{"compound": "F_O in the TiN(111)/a-HfO2/TiN(111) stack with 5.2 excess O per nm²", "system": "1.9 Å from the electrode's outer plane at interface 1, at a site bonded to 1 Hf + 3 Ti, 8.6×10¹³ per cm²", "method": "r2SCAN meta-GGA", "remark": "one site in one model; the defect moves or rebonds away from this site", "d(F–Hf), shortest bond of the F atom [Å]": 2.13}